HSE06 run on CaCuSb (P6₃/mmc), Ca antisite on the Cu site (CaCu) finished: (0/+) CTL above the VBM = 0.28 eV, (0/+) CTL below the CBM = 0.01 eV